monoclinic RuSi15B8P8 (space group C2, No. 5), (100) face / r²SCAN / E_vac − E_VBM 5.0 eV
trigonal CaZn2N2 (space group P-3m1, No. 164), (0001) face / r²SCAN / E_vac − E_VBM 3.9 eV
orthorhombic Ga2GeO5 (space group Pnma, No. 62), (010) face / r²SCAN / E_vac − E_VBM 8.0 eV
trigonal Mn2Ga2Se5 (space group P-3m1, No. 164), (0001) face / r²SCAN+rVV10 / E_vac − E_VBM 4.4 eV
tetragonal HgInGaS4 (space group I-4, No. 82), (100) face / r²SCAN / E_vac − E_VBM 6.6 eV
tetragonal Al2CTe (space group I-42d, No. 122), (101) face / r²SCAN+rVV10 / E_vac − E_VBM 4.7 eV
NaTiO(AsO4) (space group P21/c), (100) surface / r²SCAN+rVV10 / E_vac − E_VBM 7.7 eV
trigonal YSc2N3 (space group P-3m1, No. 164), (10-12) face / r²SCAN / E_vac − E_VBM 3.5 eV
monoclinic CuZnGaSe3 (space group Cm, No. 8), (010) face / r²SCAN / E_vac − E_VBM 5.3 eV
ZnInAlO4 (space group Cmcm), (110) surface / r²SCAN / E_vac − E_VBM 6.4 eV
orthorhombic K2AuSb (space group Cmcm, No. 63), (100) face / r²SCAN+rVV10 / E_vac − E_VBM 2.0 eV
trigonal Sc2IrO6 (space group P321, No. 150), (10-11) face / r²SCAN / E_vac − E_VBM 6.2 eV